MgTe/Hg0.25Mg0.75Te on CdTe(001) / HSE06+SOC / electron barrier from the first layer into the second: -0.797 eV / hole barrier from the first layer into the second: -0.339 eV / calculated first layer's gap: 2.93 eV / calculated second layer's gap: 1.80 eV
Ca$_{0.5}$Pb$_{0.5}$Zr$_{0.5}$Hf$_{0.5}$O$_{3}$/LaAl$_{x}$Sc$_{1-x}$O$_{3}$ (x = 0.5), (001) orientation, at the in-plane lattice constant of KTaO$_{3}$ / a dielectric-dependent hybrid+SOC (remark: this method failed a lab check: barrier for electrons) / electron barrier from the first layer into the second: 0.749 eV